B3LYP-D4/C-PCM run on the third transition state in the aqueous cleavage of the Al-As bond of Al(OH)2(H2O)-AsH2 (a cluster model of AlAs) by HF, 3 further explicit waters, etchant at 1 mol/L, a path on which the metal first binds the new group; at this point: Al-As breaks finished: Al-As distance (bond to the leaving group) = 2.803 Å, magnitude of the imaginary frequency = 58 cm-1